First-principles data

Task: estimate the PBEsol result for P42/nmc HfO2 containing 3.12 cation% Ca, compensating O vacancies on 1.56% and further uncompensated O vacancies on 1.56% of the O sites (stress-free, one quasi-random Hf31CaO62 cell) (remark: the same calculation in r2SCAN+rVV10 missed its lab check; the tetragonal cell is distorted, and is tetragonal only on average).
Answer: mean static relative permittivity at constant strain 35.5, lowest principal clamped static permittivity ε^S 23.2, intermediate principal value of the clamped static dielectric tensor 39.7 and maximum principal value of the clamped static dielectric tensor (constant strain) 43.6

Q: What does PBEsol on HSE06 geometries give for the (Al_Si + Sn_Si) complex in alpha-quartz O2Si (charge 0, spin 1/2, about C1 symmetry, nucleus: Si with 4 O at 1.60 to 1.62 Å, 4.62 Å from the atom with the most spin) (remark: HSE06, which gave the structure, may spread the hole too far)?
A: The N↑ − N↓ in the atom's Voronoi cell is 0.000 electrons.

Q: What does HSE06-D3(BJ)//r2SCAN+rVV10 give for the reaction C2H4(g) → C2H4* (addition to dangling bonds; one C atom bonds to the bare site) at a bare Si atom on 3C-SiC(001)-2×1, otherwise covered with H (a neighbouring Si bears H, 1.52 nm² cell) (remark: r2SCAN+rVV10 missed its lab check on barriers)?
A: The Ea (relative to the adsorbed state) is 0.03 eV, the ΔETS with reactants at infinite separation as reference is -0.23 eV, the energy barrier of the reverse step is 0.77 eV and the energetic span of the reaction path (largest rise from any state to a later one) is 0.03 eV.

Task: estimate the r2SCAN result for a regular O atom near the interface of Al2O3 on As-terminated In0.5Ga0.5As(001) (1.0 Å into the amorphous Al2O3 from interface 1, the upper As-terminated (001) face of In0.5Ga0.5As against Al2O3, total charge +1, reaction: H in a bond of the channel → H on the interface's O) (remark: one path at one site in one model; only H's modes are counted; not checked against measurements).
Answer: vibrational zero-point term in the forward activation barrier for ¹H -0.070 eV, ZPE(TS) − ZPE(initial state), D isotope -0.049 eV, zero-point energy correction to the reverse barrier for hydrogen -0.180 eV, ZPVE correction to the reverse reaction barrier with D -0.127 eV, ΔE_ZPE (reaction, H) 0.110 eV and zero-point energy correction to the reaction energy, with deuterium 0.078 eV

Task: estimate the r2SCAN result for a Zn atom (bonded to 4 O; 3.92 Å from the defect) at an O vacancy (charge +2; the missing O was bonded to 1 In, 1 Ga and 1 Zn; nearest metals In at 2.2 Å, Ga at 2.3 Å, Zn at 2.4 Å, Zn at 3.2 Å and Zn at 3.3 Å) in amorphous In-Ga-Zn oxide (In:Ga:Zn = 1:1:2) (remark: such values missed their lab check; a learned potential made the glass).
Answer: ⁶⁷Zn quadrupole coupling C_Q (eQV_zz/h) 8.1 MHz and EFG asymmetry parameter η 0.62

Q: What does rev-vdW-DF2 give for atomic F on the Mo(111) surface (1.9 F atoms/nm², most stable site)?
A: The largest atomic displacement in the host lattice is 0.07 Å and the host-lattice strain energy is 0.08 eV.

Task: estimate the r2SCAN result for interstitial La in amorphous TaB2 (relaxed from the largest voids, mean over sites) (remark: this method missed its lab check; a learned potential made the glass; other atoms move most in some hops; single hops understate the barrier to diffusion).
Answer: minimum single-hop barrier 4.16 eV and solution energy at the easiest hop's saddle against bulk La 7.45 eV

Q: What does LAK on r2SCAN geometries give for anatase TiO2:F (I41/amd) with F_O on 1.56% of O sites, 9.1×10²⁰ cm⁻³ (periodic array of neutral dopants, at the undoped r2SCAN lattice, no spin-orbit coupling) (remark: the same calculation in HSE06 missed its lab check)?
A: The conductivity effective mass along c (pristine host, rigid-band model, same electron density) is 6.08 m_e and the conductivity effective mass perpendicular to c (pristine host, rigid-band model, same electron density) is 0.635 m_e.

Task: estimate the RPBE ΔSCF on r2SCAN+rVV10 geometries result for a surface Ti atom (bonded to 5 N, and to Cl and Ti of the adsorbate; level with the adsorbate-free surface's top heavy atom) beside the adsorbed product of the step TiCl4 → TiCl3* + Cl* on bare, unpassivated (100) TiN (coverage 0.86 per nm²) (remark: its lab check passed, but had no case like this; not fully relaxed in its magnetic state; its calibration, in a metal, may not carry over; the product may have lower forms).
Answer: Ti 2p3/2 binding energy (referenced to the Fermi level, calibrated to one measured line) 454.67 eV

Task: estimate the HSE06 result for the (Al_Zr + F_O) complex in monoclinic O2Zr [P21/c] (charge +1, spin 1/2, on the O site with 3 Zr at a mean 2.09 Å, about C1 symmetry, nucleus: O with 1 Al at 1.93 Å and 3 Zr at 2.24 to 2.77 Å, 2.38 Å from the atom with the most spin) (remark: a lower, rearranged state exists).
Answer: isotropic hyperfine interaction with the oxygen-17 nucleus -34.6 MHz, electron–nuclear dipolar coupling constant T for ¹⁷O (A∥ = A_iso + 2T) -32.7 MHz, nuclear quadrupole coupling constant of ¹⁷O -3.29 MHz, EFG asymmetry parameter η 0.85, N↑ − N↓ in the atom's Voronoi cell 0.200 electrons and PAW-sphere s spin population of the atom 0.006 electrons

Task: estimate the LDA result for cubic rocksalt (B1) GaN with lithium and silicon substituting 2.08% and 4.17% of the cations, respectively (stress-free, one quasi-random Ga45Si2LiN48 cell) (remark: the same calculation in r2SCAN+rVV10 missed its lab check).
Answer: E − Ewz 829.1 meV per formula unit

Task: estimate the HSE06 on r2SCAN+rVV10 geometries result for antipolar orthorhombic (Pbca) Hf0.5Zr0.5O2 with Ti on 12.5% of the cation sites (clamped to the polar phase's (111) plane at +2% biaxial strain, in its own lowest orientation, one quasi-random Hf14Zr14Ti4O64 cell) (remark: not checked against measurements).
Answer: energy relative to the polar orthorhombic Pca2_1 film 30.1 meV per formula unit

Task: estimate the r2SCAN result for the (P_Ge + Sb_Ge) complex in diamond-cubic Ge (at the measured lattice, charge 0).
Answer: Ge Bader charge averaged over 3 atoms located 2.6 Å from the center of the defect 0.16 e, Ge Bader charge averaged over 3 atoms located 3.8 Å from the center of the defect -0.03 e, Ge Bader charge averaged over 2 atoms located 4.0 Å from the center of the defect 0.00 e, Ge Bader charge averaged over 3 atoms located 4.3 Å from the center of the defect 0.03 e, Ge Bader charge averaged over 3 atoms located 5.0 Å from the center of the defect 0.01 e and Ge Bader charge averaged over 3 atoms located 6.4 Å from the center of the defect -0.02 e

Q: What does HSE06 ΔSCF on r2SCAN geometries give for an In atom (neighbours O at 2.02, 2.08, 2.20, 2.24, 2.26 and 2.49 Å; nearest metal Zn at 2.85 Å; 2.74 Å from the defect) at interstitial H (charge +1; as a hydroxyl; nearest metals Zn at 2.4 Å, Zn at 2.4 Å, Zn at 2.6 Å, Zn at 2.6 Å and In at 2.7 Å) in In-Zn-O in the amorphous phase (In:Zn at. ratio 1:5) (remark: not checked against measurements; a learned potential made the glass; without the cell's charged background, about 0.2 eV higher per unit of positive charge)?
A: The ΔEB(In 3d) with respect to the pristine-film In average is -0.14 eV.

Q: What does r2SCAN give for an O atom (bonded to 2 In and 2 Zn; 2.18 Å from the defect) at interstitial H (charge -1; as a hydroxyl; nearest metals Zn at 2.5 Å, In at 2.5 Å, Zn at 2.5 Å, Zn at 2.6 Å and In at 2.7 Å) in a-In–Ga–Zn–O with cation ratio In:Ga:Zn = 2:1:3 (remark: such values missed their lab check; a learned potential made the glass; it may ionize in a larger cell; metals trap two of the electrons, and in HSE06 such forms are almost never as stable as charge +1)?
A: The C_Q (e²qQ/h) of ¹⁷O is 1.61 MHz and the EFG asymmetry parameter η is 0.76.

Task: estimate the r2SCAN+rVV10 result for wurtzite ZnO doped with 8.33% Cd on the cation sites ((0001) film at +1% biaxial strain, one quasi-random Zn44Cd4O48 cell).
Answer: density 5.844 g/cm3, effective polar phonon frequency normal to the c axis 393 cm-1 and effective frequency of polar phonons polarized along c 362 cm-1

Q: What does HSE06 give for the (Cd_Ga + S_N) complex in wurtzite GaN (charge +1, spin 1/2, about C1 symmetry, nucleus: Cd with 3 N at 2.10 to 2.21 Å and 1 S at 2.40 Å, part of the defect, 2.21 Å from the atom with the most spin) (remark: the isotropic part lacks core polarization)?
A: The ¹¹¹Cd isotropic hyperfine coupling constant is 446 MHz and the axial part (A∥ − a_iso)/2 of the cadmium-111 hyperfine interaction is -46.7 MHz.

Task: estimate the ωB97M-V/SMD//B3LYP-D4 with 12 explicit outer waters result for the aqueous equilibrium [Pd(SO4)(H2O)3] + SO4²⁻ ⇌ [Pd(SO4)2(H2O)2]²⁻ + H2O (ligand, in any protonation state: sulfate) (remark: this method missed its lab check; the method's mean absolute error on like measurements is 2.5 log units).
Answer: log stability constant (log₁₀ K) at 25 °C -2.8 and ΔrG⦵(25 °C) 16.2 kJ/mol

Q: What does a collision-limit estimate on ωB97M-V//PBE0-D3(BJ) give for the gas-phase reaction Ag(iPr-amd) → Ag + iPr-amd (iPr-amd: N,N'-diisopropylacetamidinato) (remark: not checked against measurements)?
A: The log10 of the upper limit to the high-pressure-limit rate constant (s⁻¹) at 300 °C is -1.9 and the log10 of the upper limit to the high-pressure-limit rate constant (s⁻¹) at 400 °C is 1.0.

Task: estimate the LDA result for polar orthorhombic (Pca21) Hf0.5Zr0.5O2 with Sr on 6.25% of the cation sites and compensating vacancies on 3.12% of the O sites ((111) film at +2% biaxial strain, one quasi-random Hf15Zr15Sr2O62 cell, lowest unconstrained path found for polarization reversal in 32 formula units) (remark: not checked against measurements).
Answer: ferroelectric switching barrier 26.5 meV per formula unit

Task: estimate the r2SCAN-D4//ωB97X-D3(BJ) result for the reactant complex of the gas-phase ligand exchange SnCl2 + AlH(CH3)2 → SnHCl + Al(CH3)2Cl (singlet) (remark: not checked against measurements).
Answer: H_rel (298 K, separated reactants as zero) -88.3 kJ/mol

Q: What does harmonic transition-state theory on r2SCAN+rVV10//rev-vdW-DF2 give for the surface reaction CHCCHCHCHC_ads → CCHCHCHCC_ads + H_ads on RuAl(110), Al/Ru termination (remark: the same calculation in rev-vdW-DF2 missed its lab check on barriers; the slab's lower magnetic state isn't used)?
A: The decadic logarithm of the forward rate coefficient in s⁻¹ at 200 °C is 4.0, the decadic logarithm of the forward rate coefficient in s⁻¹ at 300 °C is 5.7, the decadic logarithm of the forward rate coefficient in s⁻¹ at 400 °C is 6.9 and the log10 of the backward rate constant in site⁻¹ s⁻¹ at 300 °C and unit coverages is 6.3.

Task: estimate the ωB97M-V/SMD//B3LYP-D4 with 12 explicit outer waters result for the aqueous equilibrium [Fe(C4H4O6)(H2O)3] + 2 H2O ⇌ [Fe(C4H4O6)(OH)(H2O)4]⁻ + H⁺ (ligand, in any protonation state: L-tartrate) (remark: this method missed its lab check; the method's mean absolute error on like measurements is 1.6 log units).
Answer: negative base-10 logarithm of the acid dissociation constant at 25 °C 9.8 and ΔrG⦵(25 °C) 56.0 kJ/mol

Task: estimate the r2SCAN result for As on Si's site near the interface of SiO2 on Si(001) (model 3) (1.6 Å into the amorphous SiO2 from interface 2, at a site bonded to 4 O, Fermi level at the VBM of Si, against grey As and Si) (remark: one site in one model; not checked against measurements).
Answer: defect formation energy in charge state 0 5.74 eV and defect formation energy in charge state -1 6.40 eV